First-principles data

Calculations on the reaction Cl* + Si2H6 → SiH3* + SiH3Cl on silicon (100) surface, 2×1 dimer reconstruction, with one chlorine atom on each dimer atom (lateral cell area: 1.18 nm²) with r²SCAN+rVV10 (remark: the saddle covers only part of the step) yield a d_TS(Si–Cl) of the bond formed in the reaction of 2.31 Å, a Si-Si separation at the saddle point (bond formed in the reaction) of 2.77 Å, a d_TS(Cl–Si) of the bond cleaved in the reaction of 3.52 Å, an interatomic Si–Si distance at the TS for a bond that breaks of 2.52 Å and a minimum possible magnitude of the transition state's imaginary frequency of 203 cm⁻¹.